Al2O3 (amorphous, 7.2 surface OH per nm²), surface Al atom (bonded to 6 O; 3.6 Å below the adsorbate-free surface's top heavy atom) beside reacted F2 (split into 2 × F (on Al)), surface coverage 0.90 nm⁻²
functional: r2SCAN ΔSCF on r2SCAN+rVV10 geometries
remark: its lab check passed, but had no case like this; one small patch, and a learned potential made the glass; the surface is metastable, as it has a lower form; its calibration, in a metal, may not carry over; other products may be lower
Al 2p3/2 XPS peak position on a binding-energy scale zeroed at the adsorbate-free surface's vacuum level and calibrated with one measured line: 79.52 eV